Calculated properties

Crystal & Space group & Case & Theory & Remark & Axial ZFS DSS from the spin-spin interaction alone [MHz] & Absolute value of the rhombic ZFS parameter E (spin-spin part) [MHz] \\
\hline
4H-SiC & P6_3mc & substitutional Mg impurity at the Si site (Mg_{Si}), 4H polytype, charge +1, spin 3/2, on the quasi-cubic site of Si, about C3v symmetry & HSE06 & such values missed their lab check; not corrected for spin contamination; values under 150 MHz may be the supercell's & 89 & 0.00 \\
cubic diamond (C) & - & NV center (N_{C}–V_{C}), charge -1, spin 1, about C3v symmetry & r²SCAN on HSE06 geometries & such values missed their lab check; not corrected for spin contamination & 3289 & 0.00 \\
diamond cubic Si & Fd-3m & In–vacancy pair (In_{Si}–V_{Si}), charge -1, spin 1, about D3d symmetry & PBEsol on HSE06 geometries & such values missed their lab check; not corrected for spin contamination; values under 150 MHz may be the supercell's & 126 & 0.00 \\